Computed values

With PET-OMat-S (machine-learned potential), we obtain for IrNiSi<sub>2</sub> [Pmc2<sub>1</sub>, orthorhombic] a bulk modulus of 186 GPa.
Calculations on AlBN<sub>2</sub> [Pmc2<sub>1</sub>, orthorhombic] with PET-OMat-S (machine-learned potential) yield a volume of 8.2 Å³/atom.